monoclinic (P21/c) ZrO2 with Sr on 9.38% of the cation sites and compensating vacancies on 4.69% of the O sites, stress-free, one quasi-random Zr29Sr3O61 cell | r2SCAN+rVV10 | mean static dielectric constant at fixed strain: 19.8 | lowest eigenvalue of the clamped static dielectric tensor: 17.1 | intermediate principal static dielectric constant at constant strain: 20.4 | highest principal static relative permittivity at constant strain: 21.8
perovskite SrHfO3:Mg,La (1 Mg_Hf + 2 La_Sr per 8 f.u.), lowest arrangement found, stress-free, space group P1, pseudocubic axes a ≤ b ≤ c, single domain at 0 K and fixed strain | r2SCAN+rVV10 with PBEsol's Born charges and ε∞ (remark: this method missed its lab check) | directionally averaged static relative permittivity ε_r: 26.7 | a-axis static dielectric constant: 26.7 | total (electronic + ionic) dielectric constant along b: 26.6 | static dielectric constant along c: 26.7
ZrO2:Al (6.25 cat%) in the monoclinic P21/c phase with compensating V_O on 1.56% of sites, stress-free, one quasi-random Zr30Al2O63 cell | DFT (PBEsol) | mean static dielectric constant at fixed strain: 19.9 | lowest eigenvalue of the clamped static dielectric tensor: 16.7 | intermediate principal static dielectric constant at constant strain: 20.4 | highest principal static relative permittivity at constant strain: 22.5
rutile TiO2 with 1 Si for Ti in 8 formula units, (001) film at -2% biaxial strain, space group C2/m, the ideal rutile cell's axes a ≤ b, single domain at 0 K and fixed strain | DFT (PBEsol) (remark: the same calculation in r2SCAN+rVV10 missed its lab check; undoped rutile TiO2 comes out much too soft) | directionally averaged static relative permittivity ε_r: 97.1 | out-of-plane static dielectric constant: 123 | a-axis static dielectric constant: 84.2 | total (electronic + ionic) dielectric constant along b: 84.2 | static dielectric constant along c: 123
polar orthorhombic (Pca21) HfO2 with La on 6.25% of the cation sites and compensating vacancies on 1.56% of the O sites, (001) film at +2% biaxial strain, one quasi-random Hf30La2O63 cell | DFT (PBEsol) (remark: not checked against measurements) | mean static dielectric constant at fixed strain: 26.1 | low-frequency dielectric constant along the growth direction at constant strain: 26.4 | average high-frequency dielectric constant ε_∞: 5.09 | static relative permittivity ε_r along the long axis a at constant strain: 22.5 | ε_22(0), electronic plus ionic, at fixed strain: 29.3 | static dielectric constant parallel to the polarization axis c at constant strain: 26.4
P42/nmc tetragonal Hf0.5Zr0.5O2, Er on 6.25% of cation sites, compensating O vacancies on 1.56% of O sites, clamped to the polar phase's (111) plane at 0% biaxial strain, in its own lowest orientation, one quasi-random Hf15Zr15Er2O63 cell | DFT (PBEsol) (remark: the same calculation in r2SCAN+rVV10 missed its lab check) | mean static dielectric constant at fixed strain: 45.3 | out-of-plane static permittivity at fixed strain, fourfold axis about 55° from the film normal: 43.3 | lowest eigenvalue of the clamped static dielectric tensor: 21.6 | intermediate principal static dielectric constant at constant strain: 56.1 | highest principal static relative permittivity at constant strain: 58.1
Hf0.5Zr0.5O2:Be (6.25 cat%) in the monoclinic P21/c phase with compensating V_O on 3.12% of sites, stress-free, one quasi-random Hf15Zr15Be2O62 cell | DFT (PBEsol) | mean static dielectric constant at fixed strain: 17.9 | lowest eigenvalue of the clamped static dielectric tensor: 15.4 | intermediate principal static dielectric constant at constant strain: 18.5 | highest principal static relative permittivity at constant strain: 19.9
yttrium-doped tetragonal ZrO2 (P42/nmc), 6.25% of cation sites, with O vacancies on 1.56% (compensating) plus 1.56% (uncompensated) of O sites, stress-free, one quasi-random Zr30Y2O62 cell | hybrid DFT (HSE06) (remark: the same calculation in r2SCAN+rVV10 missed its lab check) | mean static dielectric constant at fixed strain: 40.7 | lowest eigenvalue of the clamped static dielectric tensor: 21.8 | intermediate principal static dielectric constant at constant strain: 48.2 | highest principal static relative permittivity at constant strain: 52.1